| Compound | Symmetry | Case | Functional | Closest nitrogen–aluminum distance, charge state 0 [angstrom] | Displacement of N from the lattice site in charge state 0 [angstrom] |
|---|---|---|---|---|---|
| Al4Sb3As | P-43m | N on Sb's site, an ordered alloy | HSE06 | 2.03 | 0.01 |